crystal	space group	system	functional	result	measured
monoclinic Cs1 In1 Te2	C2	-	PBEsol	ρ 4.231 g/cc; average distance from each atom to its closest neighbor 3.051 Å; unit cell dimension b 8.081 Å; lattice parameter c 7.220 Å; β (conventional cell) 100.2 °; average distance from the In site to its 4 nearest neighbors 2.804 Å	-
tetragonal Cd3 Hg1 S4	P-4m2	-	PBEsol	ρ 5.533 g/cc; average distance from each atom to its closest neighbor 2.529 Å; lattice constant a 4.139 Å; lattice parameter c 11.67 Å; average distance from the Cd site to its 4 nearest neighbors 2.527 Å	-
trigonal As2 Lu3 S1	P-3m1	-	r²SCAN	ρ 9.012 g/cc; average distance from each atom to its closest neighbor 2.780 Å; lattice constant a 3.955 Å; lattice parameter c 9.614 Å; average distance from the Lu site to its 6 nearest neighbors 2.790 Å	-
orthorhombic Cu1 Nb1 Ti1 W1	Pmmm	-	r²SCAN	ρ 10.37 g/cc; average distance from each atom to its closest neighbor 2.704 Å; lattice constant a 3.242 Å; unit cell dimension b 4.329 Å; lattice parameter c 4.429 Å; average distance from the Cu site to its 8 nearest neighbors 2.724 Å	-
KCdIrH6	F-43m	-	HSE06	ρ 5.990 g/cc; average distance from each atom to its closest neighbor 1.870 Å; lattice constant a 7.293 Å; average distance from the K site to its 12 nearest neighbors 2.583 Å	-
orthorhombic C1 Hf1 N3 Ta3	Amm2	-	r²SCAN	ρ 14.56 g/cc; average distance from each atom to its closest neighbor 2.188 Å; lattice constant a 3.147 Å; unit cell dimension b 6.277 Å; lattice parameter c 8.954 Å; average distance from the Ta site to its 6 nearest neighbors 2.229 Å	-
rhombohedral Al1 C2 Cs1 O6	R-3	-	r²SCAN	ρ 3.538 g/cc; average distance from each atom to its closest neighbor 1.524 Å; lattice constant a 4.731 Å; lattice parameter c 20.33 Å; average distance from the Cs site to its 6 nearest neighbors 3.039 Å	-
rhombohedral Al2 Mg1 Se4	R-3m	-	rev-vdW-DF2	ρ 3.844 g/cc; average distance from each atom to its closest neighbor 2.412 Å; lattice constant a 3.900 Å; lattice parameter c 38.78 Å; average Se-site bond length (first coordination sphere) 2.448 Å	-
orthorhombic C6 Mo1 Si4 Ti1	Pmm2	-	r²SCAN	ρ 4.052 g/cc; average distance from each atom to its closest neighbor 1.915 Å; lattice constant a 3.132 Å; unit cell dimension b 3.137 Å; lattice parameter c 13.69 Å; average distance from the Ti site to its 4 nearest neighbors 2.038 Å	-
hexagonal Al3 Ir1 Ta2	P6_3/mmc	-	r²SCAN	ρ 11.53 g/cc; average distance from each atom to its closest neighbor 2.629 Å; lattice constant a 5.130 Å; lattice parameter c 8.028 Å; average distance from the Ir site to its 6 nearest neighbors 2.510 Å	-
orthorhombic Cs5 F2 H4 Na1	Cmmm	-	r²SCAN	ρ 3.553 g/cc; average distance from each atom to its closest neighbor 2.740 Å; lattice constant a 6.101 Å; unit cell dimension b 18.33 Å; lattice parameter c 6.096 Å; mean Cs–neighbor distance (6 nearest neighbors) 3.126 Å	-
monoclinic In1 Pt2 Si2	C2/m	-	r²SCAN	ρ 10.87 g/cc; average distance from each atom to its closest neighbor 2.509 Å; lattice constant a 5.635 Å; unit cell dimension b 6.845 Å; lattice parameter c 4.819 Å; β (conventional cell) 112.8 °	-
rhombohedral Cd3 Ge1 I8	R-3m	-	r2SCAN+rVV10	ρ 5.486 g/cc; average distance from each atom to its closest neighbor 2.995 Å; lattice constant a 8.481 Å; lattice parameter c 20.77 Å; mean Ge–neighbor distance (6 nearest neighbors) 3.004 Å; mean Cd–neighbor distance (6 nearest neighbors) 2.995 Å	-
orthorhombic As2 Bi4 Ga3 In3	Pmm2	-	r²SCAN	ρ 6.704 g/cc; average distance from each atom to its closest neighbor 2.712 Å; lattice constant a 4.463 Å; unit cell dimension b 4.474 Å; lattice parameter c 19.10 Å; average distance from the Bi site to its 4 nearest neighbors 2.806 Å	-
tetragonal Ag2 Hf3 Pd1	P4/mmm	-	r²SCAN	ρ 12.49 g/cc; average distance from each atom to its closest neighbor 2.904 Å; lattice constant a 3.459 Å; lattice parameter c 9.528 Å; average Hf-site bond length (first coordination sphere) 3.062 Å	-
rhombohedral C3 Nb2 W2	R3m	-	r²SCAN	ρ 11.86 g/cc; average distance from each atom to its closest neighbor 2.166 Å; lattice constant a 3.078 Å; lattice parameter c 30.18 Å; average W-site bond length (first coordination sphere) 2.166 Å	-
A15 Ta3Au	-	under uniaxial strain of -0.5% in the [001] direction	r²SCAN	ρ 17.42 g/cc; average distance from each atom to its closest neighbor 2.676 Å; min. Au–1NN distance 2.902 Å; longest Au bond length in the first coordination shell 2.915 Å; mean strain normal to the load axis 0.112 %	-
trigonal K6 O2 S1	P-31m	at 6 gigapascals	HSE06	ρ 2.349 g/cc; average distance from each atom to its closest neighbor 2.566 Å; min. K–1NN distance 2.525 Å; longest K bond length in the first coordination shell 2.525 Å; volume strain ε_V -23.96 %	-
cubic Cr3 Rh1	Pm-3m	-	r²SCAN	ρ 8.868 g/cc; average distance from each atom to its closest neighbor 2.578 Å; lattice constant a 3.646 Å; average distance from the Cr site to its 12 nearest neighbors 2.578 Å	-
tetragonal Pt1 Se1	P4_2/mmc	-	r²SCAN	ρ 10.51 g/cc; average distance from each atom to its closest neighbor 2.440 Å; lattice constant a 3.669 Å; lattice parameter c 6.434 Å; average distance from the Se site to its 4 nearest neighbors 2.440 Å	-
rhombohedral Cr2 Mo6 Ti3 Zr1	R3m	-	r²SCAN	ρ 7.773 g/cc; average distance from each atom to its closest neighbor 2.684 Å; lattice constant a 5.232 Å; lattice parameter c 24.72 Å; average distance from the Ti site to its 16 nearest neighbors 3.060 Å	-
orthorhombic Mg1 O6 Ta2	Amm2	-	HSE06	ρ 5.188 g/cc; average distance from each atom to its closest neighbor 1.864 Å; lattice constant a 5.491 Å; unit cell dimension b 5.516 Å; lattice parameter c 10.19 Å; average Ta-site bond length (first coordination sphere) 1.890 Å	-
Cd3HgSe4	R3m	-	HSE06	ρ 6.087 g/cc; average distance from each atom to its closest neighbor 2.663 Å; lattice constant a 4.352 Å; lattice parameter c 42.60 Å; average distance from the Hg site to its 4 nearest neighbors 2.671 Å	-
LaZrNbO6	P312	-	r²SCAN	ρ 5.365 g/cc; average distance from each atom to its closest neighbor 2.057 Å; lattice constant a 5.417 Å; lattice parameter c 5.104 Å; average distance from the Nb site to its 6 nearest neighbors 1.994 Å	-
cubic O1 Ti1 Y3	Pm-3m	-	r²SCAN	ρ 4.884 g/cc; average distance from each atom to its closest neighbor 2.613 Å; lattice constant a 4.826 Å; average distance from the Ti site to its 12 nearest neighbors 3.413 Å	-
tetragonal B3 C1 Pt8	P4/mmm	-	r²SCAN	ρ 17.17 g/cc; average distance from each atom to its closest neighbor 2.325 Å; lattice constant a 5.367 Å; lattice parameter c 5.388 Å; average distance from the Pt site to its 15 nearest neighbors 2.961 Å	-
monoclinic Ca1 Cu2 Se2	C2/m	-	HSE06	ρ 5.417 g/cc; average distance from each atom to its closest neighbor 2.593 Å; mean Se–neighbor distance (4 nearest neighbors) 2.514 Å	-
orthorhombic Mo7 Ti1	Cmmm	-	r²SCAN	ρ 9.580 g/cc; average distance from each atom to its closest neighbor 2.716 Å; lattice constant a 6.302 Å; unit cell dimension b 8.890 Å; lattice parameter c 4.452 Å; average distance from the Ti site to its 8 nearest neighbors 2.728 Å	-
monoclinic Ca2 S2 Se1 Sn1	C2	-	r²SCAN	ρ 3.815 g/cc; average distance from each atom to its closest neighbor 2.866 Å; lattice constant a 7.128 Å; unit cell dimension b 12.43 Å; lattice parameter c 7.129 Å; β (conventional cell) 109.5 °	-
tetragonal Cl1 I1 Sr1	P4/nmm	-	r²SCAN	ρ 4.320 g/cc; average distance from each atom to its closest neighbor 3.158 Å; lattice constant a 4.816 Å; lattice parameter c 8.285 Å; average distance from the Cl site to its 12 nearest neighbors 3.418 Å	Cl1 I1 Sr1 (phase not stated): density = 4.1 g/cm³ (Eu2+-doped)
NbMoRh2Pt2Zn2	C222	-	r²SCAN	ρ 12.99 g/cc; average distance from each atom to its closest neighbor 2.722 Å; lattice constant a 5.559 Å; unit cell dimension b 7.584 Å; lattice parameter c 5.553 Å; average distance from the Mo site to its 12 nearest neighbors 2.739 Å	-
trigonal Se1 Sr3 Te2	P-3m1	-	r²SCAN	ρ 4.667 g/cc; average distance from each atom to its closest neighbor 3.263 Å; lattice constant a 4.639 Å; lattice parameter c 11.40 Å; average distance from the Sr site to its 6 nearest neighbors 3.285 Å	-